Calculated properties

Ti-Ir-Cu-Ga compound TiIrCuGa (F-43m, no. 216) by r2SCAN → elastic tensor component C11 213 GPa, elastic tensor component C12 188 GPa, elastic tensor component C44 90.7 GPa
Rh-Zn compound RhZn5 (Cmmm, no. 65) by r2SCAN → elastic tensor component C11 175 GPa, elastic tensor component C12 88.3 GPa, elastic tensor component C13 122 GPa, elastic tensor component C22 164 GPa, elastic tensor component C23 117 GPa, elastic tensor component C33 153 GPa
Y-Ni-Ga compound YNiGa (Pnma, no. 62) by r2SCAN → elastic tensor component C44 43.1 GPa, elastic tensor component C55 14.6 GPa, elastic tensor component C66 31.7 GPa
C7H7IN2O3 (P-1) by r²SCAN+rVV10 → elastic tensor component C11 18.9 GPa, elastic tensor component C12 10.4 GPa, elastic tensor component C13 13.8 GPa, elastic tensor component C22 28.0 GPa, elastic tensor component C23 12.4 GPa, elastic tensor component C33 41.5 GPa
C15H12ClNO2 (C2, no. 5) by r²SCAN+rVV10 → elastic tensor component C46 0.2 GPa
Y-Sn-Bi compound Y4SnBi3 (Pm-3m, no. 221) by r²SCAN+rVV10 → elastic tensor component C11 144 GPa, elastic tensor component C12 18.2 GPa, elastic tensor component C44 17.9 GPa
C14H26N2O10 (P1, no. 1) by r²SCAN+rVV10 → elastic tensor component C24 0.4 GPa, elastic tensor component C25 0.8 GPa, elastic tensor component C26 -2.0 GPa, elastic tensor component C34 13.0 GPa, elastic tensor component C35 -4.6 GPa, elastic tensor component C36 1.6 GPa
Np-Mn compound NpMn2 (Fd-3m, no. 227) by r2SCAN → elastic tensor component C11 110 GPa, elastic tensor component C12 44.9 GPa, elastic tensor component C44 48.9 GPa
silver zinc fluoride (AgZnF3) (Pm-3m, no. 221) by r2SCAN → elastic tensor component C11 159 GPa, elastic tensor component C12 68.2 GPa, elastic tensor component C44 23.5 GPa
GaOF (Pmmn, no. 59) by r²SCAN+rVV10 → elastic tensor component C44 29.3 GPa, elastic tensor component C55 38.2 GPa, elastic tensor component C66 114 GPa
Cd(OH)2 (Cm) by r2SCAN → elastic tensor component C46 0.8 GPa
silver nickel palladium oxide (Ag3NiPd3O8) (C2/m, no. 12) by r²SCAN+U (remark: elastically unstable) → elastic tensor component C46 1.4 GPa
Nd2Ti2O7 (P21) by r2SCAN → elastic tensor component C11 319 GPa, elastic tensor component C12 149 GPa, elastic tensor component C13 114 GPa, elastic tensor component C22 277 GPa, elastic tensor component C23 86.3 GPa, elastic tensor component C33 201 GPa
Cu3POSe3 (Cm, no. 8) by r2SCAN → elastic tensor component C11 74.1 GPa, elastic tensor component C12 31.8 GPa, elastic tensor component C13 35.9 GPa, elastic tensor component C22 118 GPa, elastic tensor component C23 44.7 GPa, elastic tensor component C33 74.0 GPa
Ir-Zn compound Ir2Zn5 (C2/c, no. 15) by r2SCAN → elastic tensor component C11 175 GPa, elastic tensor component C12 79.9 GPa, elastic tensor component C13 77.2 GPa, elastic tensor component C22 183 GPa, elastic tensor component C23 125 GPa, elastic tensor component C33 232 GPa
C13H17BO3 (P-1) by r²SCAN+rVV10 → elastic tensor component C24 -5.8 GPa, elastic tensor component C25 1.7 GPa, elastic tensor component C26 -2.4 GPa, elastic tensor component C34 2.2 GPa, elastic tensor component C35 0.4 GPa, elastic tensor component C36 -0.4 GPa
cesium calcium cerium selenide (Cs2CaCe2Se6) (C2/m, no. 12) by r²SCAN+rVV10 → elastic tensor component C11 56.9 GPa, elastic tensor component C12 18.7 GPa, elastic tensor component C13 16.6 GPa, elastic tensor component C22 52.9 GPa, elastic tensor component C23 14.9 GPa, elastic tensor component C33 45.9 GPa
Y-Pt-Al compound Y3Pt2Al9 (Immm, no. 71) by r2SCAN → elastic tensor component C44 73.8 GPa, elastic tensor component C55 91.6 GPa, elastic tensor component C66 56.8 GPa
Zr-In-Sn compound ZrInSn (Cmcm, no. 63) by r2SCAN → elastic tensor component C44 45.7 GPa, elastic tensor component C55 91.4 GPa, elastic tensor component C66 60.9 GPa
scandium nickel phosphide (ScNi3P2) (C2/m, no. 12) by r2SCAN → elastic tensor component C46 0.8 GPa
In2Ga5Al (P-1) by r2SCAN → elastic tensor component C11 104 GPa, elastic tensor component C12 45.9 GPa, elastic tensor component C13 37.5 GPa, elastic tensor component C22 61.0 GPa, elastic tensor component C23 38.4 GPa, elastic tensor component C33 79.0 GPa
Zr-Au-Al compound ZrAuAl2 (P4/mmm, no. 123) by r2SCAN → elastic tensor component C11 208 GPa, elastic tensor component C12 98.8 GPa, elastic tensor component C13 85.4 GPa, elastic tensor component C33 197 GPa, elastic tensor component C44 78.2 GPa, elastic tensor component C66 79.1 GPa
strontium hafnium vanadium oxide (Sr2HfVO6) (C2/m, no. 12) by r²SCAN+U → elastic tensor component C44 82.9 GPa, elastic tensor component C55 87.2 GPa, elastic tensor component C66 77.4 GPa, elastic tensor component C15 16.2 GPa, elastic tensor component C25 -6.6 GPa, elastic tensor component C35 -17.1 GPa
Y-Cu-Au compound Y3CuAu3 (Imm2, no. 44) by r2SCAN → elastic tensor component C11 99.7 GPa, elastic tensor component C12 71.2 GPa, elastic tensor component C13 62.1 GPa, elastic tensor component C22 137 GPa, elastic tensor component C23 92.2 GPa, elastic tensor component C33 137 GPa
aluminum phosphate-31 by r2SCAN → elastic tensor component C11 41.6 GPa, elastic tensor component C12 20.7 GPa, elastic tensor component C13 -2.8 GPa, elastic tensor component C33 52.9 GPa, elastic tensor component C44 19.9 GPa, elastic tensor component C14 8.7 GPa
yttrium aluminum boride (YAlB4) (Pbam, no. 55) by r2SCAN → elastic tensor component C44 106 GPa, elastic tensor component C55 107 GPa, elastic tensor component C66 225 GPa
(VO)2(SeO3)2·5H2O (C2/c, no. 15) by r²SCAN+U+rVV10 → elastic tensor component C46 0.8 GPa
Y5Sb4S (I4/m) by r²SCAN+rVV10 → elastic tensor component C11 155 GPa, elastic tensor component C12 37.5 GPa, elastic tensor component C13 19.4 GPa, elastic tensor component C33 171 GPa, elastic tensor component C44 30.6 GPa, elastic tensor component C66 46.9 GPa
Mn-Pd-In compound MnPd6In (P4/mmm, no. 123) by r2SCAN → elastic tensor component C11 194 GPa, elastic tensor component C12 147 GPa, elastic tensor component C13 146 GPa, elastic tensor component C33 190 GPa, elastic tensor component C44 74.2 GPa, elastic tensor component C66 75.2 GPa
Na2CS3 (C2/c) by r2SCAN → elastic tensor component C11 26.4 GPa, elastic tensor component C12 11.9 GPa, elastic tensor component C13 16.0 GPa, elastic tensor component C22 35.2 GPa, elastic tensor component C23 9.0 GPa, elastic tensor component C33 27.3 GPa
Hf2ZrTaN4 (P2/m) by r2SCAN → elastic tensor component C11 498 GPa, elastic tensor component C12 169 GPa, elastic tensor component C13 212 GPa, elastic tensor component C22 498 GPa, elastic tensor component C23 212 GPa, elastic tensor component C33 438 GPa
Sc4C3 (I-43d) by r2SCAN → elastic tensor component C11 223 GPa, elastic tensor component C12 66.4 GPa, elastic tensor component C44 65.5 GPa